According to rev-vdW-DF2, an ordered monolayer of the phosphonic acid C6H7O3P (R-PO(OH)2 → RPO3H* + ½ H2, R = phenyl) on bare Pt(111) substrate (2-molecule cell, 5 molecules/nm²) (remark: this kind of calculation missed its lab check; includes a rearrangement of the surface) has a coating thickness t (highest atom of the surface before coating to highest atom of the monolayer, H ignored) of 7.4 angstrom.
At the rev-vdW-DF2 level, an ordered monolayer of the carboxylic acid C7H5F9O2 (R-COOH → RCOO* + H*, R = 1H,1H,2H,2H-perfluorohexyl, H* on a surface anion) on pristine anatase TiO2(101) (2-molecule cell, 3.45 molecules/nm²) (remark: this kind of calculation missed its lab check) shows a coating thickness t (highest atom of the surface before coating to highest atom of the monolayer, H ignored) of 9.5 angstrom.
At the rev-vdW-DF2 level, an ordered monolayer of the alcohol C12H26O (R-OH → RO* + ½ H2, R = dodecyl) on bare Al(111) substrate (1-molecule cell, 4.84 molecules/nm²) (remark: this kind of calculation missed its lab check) shows a coating thickness t (highest atom of the surface before coating to highest atom of the monolayer, H ignored) of 14.0 angstrom.
According to rev-vdW-DF2, an ordered monolayer of the phosphonic acid C10H6F17O3P (R-PO(OH)2 → RPO3H* + ½ H2, R = 1H,1H,2H,2H-perfluorodecyl) on bare Co(0001) (3.17 molecules per nm², 1 per cell) (remark: this kind of calculation missed its lab check) has a coating thickness t (highest atom of the surface before coating to highest atom of the monolayer, H ignored) of 13.7 angstrom.
At the rev-vdW-DF2 level, an ordered monolayer of the silanetriol C6H7F9O3Si (O-H* + R-Si(OH)3 → O-Si(OH)2R* + H2O, R = 1H,1H,2H,2H-perfluorohexyl) on β-Si3N4(0001) with 6.0 OH and 6.0 NH per nm² (2 molecules per nm², 1 per cell) (remark: this kind of calculation missed its lab check; the silanes aren't cross-linked) shows a coating thickness t (highest atom of the surface before coating to highest atom of the monolayer, H ignored) of 6.6 angstrom.
According to rev-vdW-DF2, an ordered monolayer of the sulfonic acid C12H26O3S (R-SO3H → RSO3* + ½ H2, R = dodecyl) on bare Ta(110) substrate (2-molecule cell, 3.72 molecules/nm²) (remark: this kind of calculation missed its lab check) has a coating thickness t (highest atom of the surface before coating to highest atom of the monolayer, H ignored) of 13.0 angstrom.
According to rev-vdW-DF2, an ordered monolayer of the sulfonic acid C18H38O3S (R-SO3H → RSO3* + H*, R = octadecyl, H* on a surface anion) on clean GaN(10-10) surface (2-molecule cell, 4.06 molecules/nm²) (remark: this kind of calculation missed its lab check) has a coating thickness t (highest atom of the surface before coating to highest atom of the monolayer, H ignored) of 19.1 angstrom.
At the rev-vdW-DF2 level, an ordered monolayer of the amine C6H7N (R-NH2 → RNH2*, R = phenyl) on bare Re(0001) (3.81 molecules per nm², 2 per cell) (remark: this kind of calculation missed its lab check; not every molecule is bonded to the surface; a ring has leant over, and binds through its carbons) shows a coating thickness t (highest atom of the surface before coating to highest atom of the monolayer, H ignored) of 4.5 angstrom.
According to rev-vdW-DF2, an ordered monolayer of the thiol C6H5F9S (R-SH → RS* + H*, R = 1H,1H,2H,2H-perfluorohexyl, H* on a surface anion) on clean AlN(10-10) surface (2-molecule cell, 2.59 molecules/nm²) (remark: this kind of calculation missed its lab check) has a coating thickness t (highest atom of the surface before coating to highest atom of the monolayer, H ignored) of 7.3 angstrom.
According to rev-vdW-DF2, an ordered monolayer of the silanetriol C11H24O3Si (O-H* + R-Si(OH)3 → O-Si(OH)2R* + H2O, R = undec-10-enyl) on OH-terminated 4H-SiC(0001), one OH per outermost Si atom (1-molecule cell, 4.07 molecules/nm²) (remark: this kind of calculation missed its lab check; on the hexagonally stacked one of this polytype's two terraces; the silanes aren't cross-linked) has a coating thickness t (highest atom of the surface before coating to highest atom of the monolayer, H ignored) of 12.5 angstrom.
At the rev-vdW-DF2 level, an ordered monolayer of the carboxylic acid C12H25NO2 (R-COOH → RCOO* + ½ H2, R = 11-aminoundecyl) on bare Ni(111) substrate (1-molecule cell, 3.85 molecules/nm²) (remark: this kind of calculation missed its lab check) shows a coating thickness t (highest atom of the surface before coating to highest atom of the monolayer, H ignored) of 12.8 angstrom.
According to rev-vdW-DF2, an ordered monolayer of the sulfonic acid C18H38O3S (R-SO3H → RSO3* + H*, R = octadecyl, H* on a surface anion) on bare rutile GeO2(110) (4.2 molecules per nm², 3 per cell) (remark: this kind of calculation missed its lab check; sensitive to the slab's thickness; not every molecule is bonded to the surface; protons moved, so the layer isn't quite the equation's product) has a coating thickness t (highest atom of the surface before coating to highest atom of the monolayer, H ignored) of 19.6 angstrom.